Simulation summary

According to HSE06 on r²SCAN+rVV10 geometries, perovskite (SrZrO3)_8 containing 1 substitutional Zn at Sr positions (stress-free, space group Pm) (remark: not checked against measurements) has a calculated electronic band gap of 5.36 eV.
At the HSE06 on r²SCAN+rVV10 geometries level, Mg-Ti co-doped wurtzite Al0.67Sc0.33N with 4.17% Mg and 4.17% Ti on the cation sites (stress-free, one quasi-random Al28Sc16Ti2Mg2N48 cell, lowest unconstrained path found for polarization reversal in 48 formula units) shows a calculated electronic band gap (at the transition state) of 2.36 eV.
At the r2SCAN level, layered hexagonal (held flat) AlN with Be on 25% of the cation sites and Ti on 25% of the cation sites (stress-free, one quasi-random Al24Be12Ti12N48 cell) (remark: the same calculation in HSE06 missed its lab check) shows a calculated electronic band gap (counting any defect levels) of 0.53 eV.
According to HSE06 on r²SCAN+rVV10 geometries, polar orthorhombic (Pca21) Hf0.75Zr0.25O2 with Si on 6.25% of the cation sites (stress-free, one quasi-random Hf23Zr7Si2O64 cell, uniform polarization reversal with oxygen crossing the cation planes, through Pbcm) has a calculated electronic band gap (at the transition state) of 5.64 eV.
According to HSE06 on r²SCAN+rVV10 geometries, monoclinic (P21/c) Hf0.5Zr0.5O2 where Sc occupies 3.12% of the cation sites and H occupies 1.56% of the anion sites (stress-free, one quasi-random Zr16Hf15ScO63H cell) (remark: not checked against measurements) has a calculated electronic band gap (counting any defect levels) of 5.42 eV.
At the HSE06 on r²SCAN+rVV10 geometries level, wurtzite BeO with Zn on 8.33% of the cation sites (stress-free, one quasi-random Be44Zn4O48 cell, uniform polarization reversal through the layered hexagonal structure) shows a calculated electronic band gap (at the transition state) of 7.08 eV.
According to r²SCAN+rVV10, a bilayer of GaSe-type GaInS2 (S-In-Ga-S from the bottom) on GaSe in AbbA CbbC stacking (sites lettered from the bottom, anions in capitals, strained to a common lattice) (remark: not checked against measurements) has a calculated electronic band gap of 1.54 eV.
According to HSE06 on r²SCAN+rVV10 geometries, an SnS-type monolayer of SnSiS2 (Si and S above, Sn and S below) (relaxed from a polar start) (remark: not checked against measurements; another form is lower than the polar one) has a calculated electronic band gap of 1.55 eV.